Q: What does r²SCAN+DMFT at 600 K, paramagnetic give for cubic perovskite NbBaO3 (#221)?
A: The m*/m_DFT from DMFT is 1.26, the linear specific-heat coefficient γ (DMFT, per f.u.) is 4.3 mJ/(mol K²), the largest long-time local moment (z component, paramagnetic DMFT) is 0.20 μB and the DMFT gap in the paramagnetic phase is 0.0 eV.

Task: estimate the r²SCAN+DMFT at 600 K, paramagnetic result for monoclinic zirconium titanium nitride (Zr2TiN2) (#12).
Answer: m*/m_DFT from DMFT 1.05, linear specific-heat coefficient γ (DMFT, per f.u.) 4.2 mJ/(mol K²), DMFT instantaneous local magnetic moment 1.454 μB, DMFT local moment m_loc on long timescales 0.07 μB and DMFT gap in the paramagnetic phase 0.0 eV

Task: estimate the PBEsol+DMFT at 600 K, paramagnetic result for CaNbO3 (Pnma).
Answer: m*/m_DFT from DMFT 1.36, linear specific-heat coefficient γ (DMFT, per f.u.) 7.5 mJ/(mol K²), maximum instantaneous local moment along a single axis (DMFT) 1.50 μB, largest long-time local moment (z component, paramagnetic DMFT) 0.28 μB and DMFT gap in the paramagnetic phase 0.0 eV

Q: What does PBEsol+DMFT at 600 K, paramagnetic give for orthorhombic calcium titanium oxide (CaTi2O4) (#63)?
A: The m*/m_DFT from DMFT is 1.51, the linear specific-heat coefficient γ (DMFT, per f.u.) is 10.9 mJ/(mol K²), the DMFT instantaneous local magnetic moment is 1.333 μB, the DMFT local moment m_loc on long timescales is 0.23 μB and the DMFT gap in the paramagnetic phase is 0.0 eV.

Q: What does PBEsol+DMFT at 600 K, paramagnetic give for hexagonal niobium nitride (Nb5N6) (#193)?
A: The m*/m_DFT from DMFT is 1.10, the linear specific-heat coefficient γ (DMFT, per f.u.) is 11.8 mJ/(mol K²), the DMFT instantaneous local magnetic moment is 1.57 μB, the DMFT local moment m_loc on long timescales is 0.11 μB and the DMFT gap in the paramagnetic phase is 0.0 eV.

Task: estimate the PBEsol+DMFT at 600 K, paramagnetic result for hexagonal gallium titanium nitride (GaTi3N2) (#194).
Answer: m*/m_DFT from DMFT 1.20, linear specific-heat coefficient γ (DMFT, per f.u.) 12.7 mJ/(mol K²), DMFT instantaneous local magnetic moment 1.529 μB, DMFT local moment m_loc on long timescales 0.15 μB and DMFT gap in the paramagnetic phase 0.0 eV

Q: What does r²SCAN+DMFT at 600 K, paramagnetic give for tetragonal barium niobium oxide (Ba4Nb4O11) (#123)?
A: The m*/m_DFT from DMFT is 1.24, the DMFT instantaneous local magnetic moment is 1.568 μB and the DMFT gap in the paramagnetic phase is 0.0 eV.